{"formula": "CoAl(110) on top of corundum-structured Al2O3(11−20)", "xc": "r2SCAN+rVV10", "remark": "this method failed a lab check: a work of adhesion's change between two substrates", "work of interfacial separation per unit area [J/m²]": 1.29, "interfacial work of adhesion (bounded above by 2γ of the metal) [J/m²]": 1.29, "equilibrium contact angle [degrees]": 121}
{"formula": "Mg(0001) on top of rutile-structured TiO2(101)", "xc": "r2SCAN+rVV10", "remark": "this method failed its lab check", "work of interfacial separation per unit area [J/m²]": 1.38, "interfacial work of adhesion (bounded above by 2γ of the metal) [J/m²]": 1.33, "equilibrium contact angle [degrees]": 0}
{"formula": "LaGe on InGaP2(110)", "xc": "r²SCAN", "interfacial energy γ [J/m²]": -0.16}
{"formula": "Al(111) on top of Sr-terminated SrSnO3(010)", "xc": "r2SCAN+rVV10 with HSE06 band edges", "n-SBH [eV]": -0.35}
{"formula": "CoPt(001) (P4/mmm)/MgSc2S4(100) (Fd-3m) interface", "xc": "r2SCAN+rVV10", "shortest nearest-neighbour distance across the interface [angstrom]": 2.27, "interfacial dipole [eV]": -1.32}
{"formula": "largely disordered Tl3Ir–amorphous ZrO2 interface, with 2 O/nm² at the interface", "xc": "r2SCAN with HSE06 band edges", "remark": "a learned potential made the glass; doubtful", "p-SBH [eV]": 3.345}
{"formula": "ZrSSe on WSSe", "xc": "r2SCAN+rVV10", "interlayer binding energy per unit area [meV/Å²]": 15.83, "interlayer distance [angstrom]": 3.513, "interfacial dipole [eV]": 0.112}
{"formula": "InAs(110) (F-43m)/GeSe(001) (Pnma) interface", "xc": "r2SCAN+rVV10", "interface separation energy [J/m²]": 0.41, "shortest nearest-neighbour distance across the interface [angstrom]": 2.48, "interfacial dipole [eV]": 0.10}
{"formula": "SrTiO3/K0.5Ag0.5Ta0.25Nb0.75O3 on SrTiO3(001)", "xc": "a dielectric-dependent hybrid + spin-orbit coupling", "VBO (SrTiO3 − K0.5Ag0.5Ta0.25Nb0.75O3) [eV]": -0.209, "calculated energy gap of SrTiO3 [eV]": 3.447, "calculated energy gap of K0.5Ag0.5Ta0.25Nb0.75O3 [eV]": 2.705}
{"formula": "Ta2AlC on InAlAs2(001)", "xc": "r²SCAN", "interfacial energy γ [J/m²]": 0.64}
{"formula": "Ge7Sn with an amorphous P0.7Ti0.3O2.35 overlayer", "xc": "r²SCAN", "remark": "a learned potential made the glass; this method failed its lab check", "mass density of the insulator [g/cm³]": 2.328, "optical permittivity of the dielectric": 2.653}
{"formula": "Cu(111) on top of Sr-terminated SrHfO3(101)", "xc": "r2SCAN+rVV10 with HSE06 band edges", "n-SBH [eV]": 2.52}
{"formula": "ZrO2(100) (P42/nmc) (distorted by relaxation)/IrO2(100) (P42/mnm) interface", "xc": "r2SCAN+rVV10", "remark": "this method missed its lab check", "zero-frequency relative permittivity of the film's bulk crystal in the out-of-plane direction": 65.0, "optical dielectric constant of the film's bulk crystal along the film normal": 5.29}
{"formula": "C(100) (Fd-3m)/ScNbO4(010) (P2/c) heterojunction", "xc": "r2SCAN+rVV10 with HSE06 band edges", "VBO (C − ScNbO4) [eV]": 3.31, "CBO (C − ScNbO4) [eV]": 3.48}
{"formula": "ErS on InAs(110)", "xc": "r2SCAN with HSE06 band edges", "remark": "this method failed its lab check; 4f levels left out", "n-SBH [eV]": -0.57, "p-SBH [eV]": 0.82}
{"formula": "InxGa1−xAs (x = 0.5625)/AlAs1−xSbx (x = 0.5) heterojunction, pseudomorphic on AlAs0.5Sb0.5(110)", "xc": "HSE06 + spin-orbit coupling", "CBO (AlAs0.5Sb0.5 − In0.5625Ga0.4375As) [eV]": 0.948, "VBO (In0.5625Ga0.4375As − AlAs0.5Sb0.5) [eV]": 0.072, "calculated energy gap of In0.5625Ga0.4375As [eV]": 0.556, "calculated energy gap of AlAs0.5Sb0.5 [eV]": 1.575}